| compound | system | method | share of the mode's kinetic energy (on the defect's H) | share of the mode's kinetic energy (on a nearby Si) | angle of the motion from the c axis (for the defect's H) [degrees] |
|---|---|---|---|---|---|
| 4H-SiC | Hᵢ-Ga_{Si} complex, 4H polytype, charge 0, C1 symmetry, local vibrational mode: the 3rd highest of 3, a bend or wag of H across its bond to C, in a phonon gap | DFT-r2SCAN | 0.52 | 0.08 | 42 |